First-principles data

Within DD-PBE0 on HSE06 geometries, the vacancy–Si complex (V(Ge)–Si(Ge)) in tetragonal germanium dioxide (spin-1 center in the -2 charge state, symmetry close to C1) is found to have a total spin population on the Ge atoms of -0.03 electrons, a total spin population on the O atoms of 2.04 electrons and a total spin population on the Si atoms of -0.01 electrons.